Calculated properties

At the r²SCAN level, Ni at the Σ9 (221)[1-10] symmetric tilt grain boundary in fcc Rh (substituting for Rh, 4.62 solute atoms per nm²) (remark: the functionals differ on the solute's moment) shows a Ni solute magnetic moment of 0.83 Bohr magnetons.